Computed values

Formula & Space group & Theory & Highest polar LO phonon frequency [cm-1] \\
\hline
GeRuSe & Pmn21 & r²SCAN & 316 \\
monoclinic BaS$_{3}$Sn$_{2}$ & P2$_{1}$/m & r2SCAN and r2SCAN+rVV10 & 333 \\